DFT results

* amorphous SiO2 with 4.1 OH per nm², reaction O-[C3H9Si]* + Cu(dmap)2 → O-Cu(dmap)* + [C3H9Si]dmap (Cu(dmap)2 = bis(1-dimethylamino-2-propoxo)copper) at a full inhibitor layer of (dimethylamino)trimethylsilane (bound by SiMe3(NMe2) + H* → SiC3H9* + C2H7N; 2.8 per nm²), less one molecule per cell,, 1.45 nm² cell: optB88-vdW//r²SCAN+rVV10 (remark: not checked against measurements; one patch of a glass that a learned potential made; the slab has a lower form) reaction energy from the separated reactants to the adsorbed products -0.10 eV, overall reaction energy, separated reactants to separated products 0.68 eV
* clean (100) surface of TiN, reaction 2 PC6H6O3* → PC6H6O2* + PC6H5O3* + HO* at a full inhibitor layer of phenylphosphonic acid (bound by PhPO3H2 → PC6H6O3* + ½ H2; 4.5 per nm²), 1.78 nm² surface unit cell: rev-vdW-DF2//r²SCAN+rVV10 (remark: r2SCAN+rVV10 missed its lab check on layers' densities and losses; other bonds change too; the products may lie far above their lowest places) ΔE_rxn to the adsorbed products 1.38 eV
* wurtzite CoO(0001) with 5.7 bridging OH per nm² (a model of cobalt's native oxide), carrying the product of Ru(EtCp)2 → C14H17Ru* + H* (by C-H scission, and then H2O leaves to the gas, taking the surface's OH with it), reaction Ru(EtCp)(C7H8)* + H2 → RuH(C7H8)* + EtCpH, 1.40 nm² surface unit cell: optB88-vdW//r²SCAN+rVV10 (remark: not checked against measurements; the precursor's own reaction is doubtful; this method nearly closes the oxide's gap) reaction energy from the separated reactants to the adsorbed products 0.98 eV, overall energy change from isolated reactants to isolated products (with annealing of the surface) 1.21 eV
* Cl-terminated monoclinic HfO2(-111) (2.3 terminal and 6.9 bridging Cl nm⁻²), reaction Cl* + aniline → NHPh* + HCl, 1.31 nm² surface unit cell: r²SCAN+rVV10 (remark: not checked against measurements; includes the strain of a crowded layer) reaction energy from the separated reactants to the adsorbed products 0.62 eV, overall reaction energy, separated reactants to separated products 0.86 eV, gaseous product desorption energy 0.24 eV
* β-Si3N4(0001) with 6.0 OH and 6.0 NH per nm², reaction O-H* + Ru(C6H6)(chd) → O-Ru(C6H6)(chd·H)* (Ru(C6H6)(chd) = (benzene)(1,3-cyclohexadiene)ruthenium), 1.50 nm² cell: optB88-vdW//r²SCAN+rVV10 (remark: not checked against measurements; the slab has a lower form) reaction energy from the separated reactants to the adsorbed products -0.35 eV
* amorphous MoO3 with an OH density of 4.1 nm⁻², as a model of native Mo oxide, reaction [C5H4N]H* + MoCl5 → [C5H4N]MoCl4* + HCl at a full inhibitor layer of pyridine (bound by pyridine → C5H4N* + H*; 2.0 per nm²), less one molecule per cell,, 1.46 nm² surface unit cell: r²SCAN+rVV10 (remark: not checked against measurements; one patch of a glass that a learned potential made) reaction energy from the separated reactants to the adsorbed products -0.07 eV, overall reaction energy, separated reactants to separated products 0.55 eV
* pristine Cu(110), reaction HfCl4 → HfCl3* + Cl* at a full inhibitor layer of butanethiol (bound by BuSH → C4H9S* + ½ H2; 5.6 per nm²), less one molecule per cell,, 1.08 nm² surface unit cell: r²SCAN+rVV10 (remark: not checked against measurements; the inhibitors move aside, over an unknown barrier) reaction energy from the separated reactants to the adsorbed products -1.67 eV
* hydroxylated hexagonal La2O3(0001), with 10.0 OH per nm², reaction [C4H9S]* + MoO2Cl2 → Cl* + [C4H9S]MoO2Cl at a full inhibitor layer of butanethiol (bound by BuSH + OH* → C4H9S* + H2O; 5.8 per nm²), 1.20 nm² cell: r²SCAN+rVV10 (remark: not checked against measurements; in the adsorbed product the ligand only bridges to the surface; other bonds change too; the slab has a lower form; the surface has many forms, and lower ones may exist) reaction energy from the separated reactants to the adsorbed products 0.45 eV
* amorphous WO3 with 4.1 OH per nm² (a model of tungsten's native oxide), carrying the product of O-H* + Ru(dmpd)2 → O-Ru(dmpd)* + Hdmpd, reaction Ru(dmpd)* + H2 → RuH* + Hdmpd, 1.46 nm² cell: HSE06-D3(BJ)//r²SCAN+rVV10 (remark: not checked against measurements; a structure isn't fully relaxed; one patch of a glass that a learned potential made; the precursor's own reaction is doubtful) overall reaction energy, separated reactants to separated products 3.21 eV, gaseous product desorption energy 3.61 eV
* 4H-SiC(0001), with one H on each top Si atom, reaction Si-H* + Hf(MeCp)2Me(OMe) → Si-Me* + HfH(MeCp)2(OMe) (Hf(MeCp)2Me(OMe) = methoxo(methyl)bis(methylcyclopentadienyl)hafnium), 0.98 nm² cell: HSE06-D3(BJ)//r²SCAN+rVV10 (remark: not checked against measurements; on the hexagonally stacked one of this polytype's two terraces) reaction energy from the separated reactants to the adsorbed products -1.26 eV, overall reaction energy, separated reactants to separated products -0.36 eV, gaseous product desorption energy 0.90 eV
* disordered RuO2/Ru(0001) with 3.8 OH nm⁻², a stand-in for ruthenium's native oxide, reaction Hf(NMe2)4 → C8H23HfN4* + H* (by C-H scission; Hf(NMe2)4 = tetrakis(dimethylamido)hafnium) at a full inhibitor layer of butanethiol (bound by BuSH + OH* → C4H9S* + H2O; 3.8 per nm²), less one molecule per cell,, 1.57 nm² surface unit cell: r²SCAN+rVV10 (remark: not checked against measurements; its electronic state is in doubt; one patch of a glass that a learned potential made; the reference layer relaxed to a lower form) reaction energy from the separated reactants to the adsorbed products -0.53 eV
* Ge(100)-(2×1), with one H on each dimer atom, reaction Ge-H* + B2H6 → Ge-B2H5* + H2, 1.28 nm² cell: HSE06-D3(BJ)//r²SCAN+rVV10 (remark: not checked against measurements; other bonds change too) reaction energy from the separated reactants to the adsorbed products -0.19 eV, overall reaction energy, separated reactants to separated products -0.12 eV, gaseous product desorption energy 0.07 eV
* Si(100)-(2×1):NH2,H (one pair per dimer, NH2 confined to one side of the dimer row), reaction N-H* + HfCl4 → N-HfCl3* + HCl, 1.18 nm² surface unit cell: r²SCAN+rVV10 (remark: not checked against measurements) overall reaction energy, separated reactants to separated products 0.48 eV
* bare cubic-phase TaN(100) with a distortion, reaction Hf(NO3)4 → HfN2O7* + NO2* + NO3* (in which further bonds part too), 1.54 nm² surface unit cell: r²SCAN+rVV10 (remark: not checked against measurements; a structure isn't fully relaxed; its electronic state is in doubt; other bonds change too; the ideal slab's distortion is peculiar to this cell) reaction energy from the separated reactants to the adsorbed products -14.25 eV
* amorphous Al2O3 with 7.2 OH/nm², reaction C4H7O2* + H2 → nPrCOOH + H* at a full inhibitor layer of butanoic acid (bound by nPrCOOH + OH* → C4H7O2* + H2O; 4.5 per nm²), 1.11 nm² surface unit cell: ωB97M-V//r²SCAN+rVV10 (remark: r2SCAN+rVV10 missed its lab check on layers' densities and losses; one patch of a glass that a learned potential made; the reference surface relaxed to a lower form; the slab has a lower form) reaction energy from the separated reactants to the adsorbed products 1.32 eV, overall reaction energy, separated reactants to separated products 2.19 eV, gaseous product desorption energy 0.87 eV
* pristine Mo(110), reaction [C6H12BO2]* + MoO2Cl2 → Cl* + [C6H12BO2]MoO2Cl* at a full inhibitor layer of pinacolborane (bound by HBpin → BC6H12O2* + ½ H2; 2.6 per nm²), 1.54 nm² surface unit cell: rev-vdW-DF2//r²SCAN+rVV10 (remark: not checked against measurements) reaction energy from the separated reactants to the adsorbed products -3.53 eV
* bare W(110), reaction C8H20NSi* + H2 → SiMe2(nBu)(NMe2) + H* at a full inhibitor layer of butyl(dimethylamino)dimethylsilane (bound by SiMe2(nBu)(NMe2) → SiC8H20N* + ½ H2; 2.0 per nm²), 1.48 nm² cell: RPBE//r²SCAN+rVV10 (remark: r2SCAN+rVV10 missed its lab check on layers' densities and losses) reaction energy from the separated reactants to the adsorbed products -0.49 eV, overall reaction energy, separated reactants to separated products -2.27 eV, gaseous product desorption energy -1.78 eV
* pristine Ru(0001), reaction AlH3(NMe3) → AlH2(NMe3)* + H* (AlH3(NMe3) = trihydrido(trimethylamine)aluminium) at a full inhibitor layer of butanethiol (bound by BuSH → C4H9S* + ½ H2; 5.7 per nm²), 1.57 nm² surface unit cell: r²SCAN+rVV10 (remark: not checked against measurements; other bonds change too; the inhibitors move aside, over an unknown barrier) reaction energy from the separated reactants to the adsorbed products -0.53 eV
* wurtzite-phase ZnO(0001) hydroxylated to a coverage of 5.6 bridge-bonded OH per nm², reaction [C4H9S]* + HfCl4 → Cl* + [C4H9S]HfCl3* at a full inhibitor layer of butanethiol (bound by BuSH + OH* → C4H9S* + H2O; 5.5 per nm²), 1.44 nm² surface unit cell: HSE06-D3(BJ)//r²SCAN+rVV10 (remark: not checked against measurements; in the adsorbed product the ligand only bridges to the surface; other bonds change too; the polar slab has an unscreened field) reaction energy from the separated reactants to the adsorbed products 0.27 eV
* Si0.5Ge0.5(100) terminated with OH on the Si atom and H on the Ge atom of every dimer, on alternate sides of the row, reaction Mo(CO)6 → Mo(CO)5* + CO, 1.22 nm² surface unit cell: optB88-vdW//r²SCAN+rVV10 (remark: not checked against measurements; one random arrangement of the alloy) reaction energy from the separated reactants to the adsorbed products 0.03 eV, overall reaction energy, separated reactants to separated products 0.30 eV, gaseous product desorption energy 0.27 eV